When NbTaSe5 (Pmm2, No. 25) is calculated with r2SCAN, the electron band mass is 0.93 m0. We ran PBE on Y2InScO6 (R3, No. 146) and found that its electron band mass is 0.49 m0. We ran r2SCAN on Al2YLaO6 (R32, No. 155) and found that its electron band mass is 1.23 m0. When SnTiMg4O8 (F-43m, No. 216) is calculated with PBEsol, the electron band mass is 0.35 m0. When rhombohedral AlLaO3 (R-3c, No. 167) (+1.6% biaxial strain in (0001), no Poisson relaxation) is calculated with optB88-vdW, the electron band mass is 1.11 m0. When TiHfSi2O8 (I-4m2, No. 119) (+2.4% biaxial strain in (001), no Poisson relaxation) is calculated with PBEsol (remark: doubtful), the electron band mass is 3.67 m0. When Sn3GeSi2N8 (Pm) (-2.4% biaxial strain in the (001) plane) is calculated with PBEsol, the electron band mass is 0.25 m0. When ScGa2BN4 (P3m1, No. 156) is calculated with rev-vdW-DF2, the electron band mass is 0.58 m0. We ran PBEsol on HgCs2S2 (Pbam, No. 55) (+2.4% (010) biaxial strain) and found that its electron band mass is 0.52 m0. We ran PBEsol on Al3P2As (Imm2, No. 44) (remark: doubtful) and found that its electron band mass is 0.31 m0. We ran r2SCAN on Ba2TiSnO6 (P4/mmm) (+2.4% uniaxial strain along [001]) (remark: doubtful) and found that its electron band mass is 0.72 m0. We ran PBE on a sheet of GaTe and found that its electron band mass is 0.28 m0. We ran revPBE on a sheet of Ba3ICl5 and found that its electron band mass is 0.59 m0. When Zr2La2O7 pyrochlore (under uniaxial strain of +1% in the [111] direction) is calculated with PBEsol, the electron band mass is 0.97 m0. When Zn3Mg2O5 (Cm, No. 8) (+1.5% shear, axes [010] and [001]) is calculated with PBEsol+D3(BJ), the electron band mass is 0.24 m0. We ran PBE on MgSiO3 (Cm, No. 8) and found that its electron band mass is 0.43 m0. We ran PBEsol on Al3In2As5 (R3m, No. 160) (-4.5% (0001) biaxial strain) (remark: doubtful) and found that its electron band mass is 0.06 m0. When SiGe (C2/c) is calculated with MS2 (remark: doubtful), the electron band mass is 0.27 m0. When Hf3ZrO8 (Pmm2) (+1.5% biaxial strain in the (100) plane) is calculated with WC, the electron band mass is 1.22 m0. We ran GLLB-SC on ZrSiC2 (P6_3mc, No. 186) and found that its electron band mass is 0.53 m0. We ran PBE on TiZrSr2O6 (I4/m, No. 87) (-1.5% (110) biaxial strain) (remark: doubtful) and found that its electron band mass is 0.80 m0. When AlGaIn2N4 (P3m1, No. 156) (under uniaxial strain of +2.4% in the [0001] direction) is calculated with PBE (remark: doubtful: the gap is so narrow that the bands may be inverted), the electron band mass is 0.07 m0. We ran GFN1-xTB (tight binding) on 15R-SiC (+2.4% (0001) biaxial strain) and found that its electron band mass is 0.57 m0. Measurements on unstrained SiC (15R, R3m) find an electron mass of 1 m_e. When Zr3Ge3N8 (C2, No. 5) (-1% (100) biaxial strain) is calculated with LDA, the electron band mass is 0.68 m0.